r²SCAN+U predicts that Mn$_{3}$Hg$_{7}$F$_{20}$ [R$\bar{3}$m, rhombohedral] has a magnetic moment of 0.0 μ_B/atom.
r²SCAN gives SnSrXe$_{2}$F$_{6}$ [Fm$\bar{3}$m, cubic] a magnetic moment of 0.0 μ_B/atom.
r²SCAN+rVV10 gives rock-salt potassium chloride [Fm$\bar{3}$m, cubic] a magnetic moment of 0.0 μ_B/atom.
r²SCAN predicts that ScGe [Cmcm] has a magnetic moment of 0.0 μ_B/atom.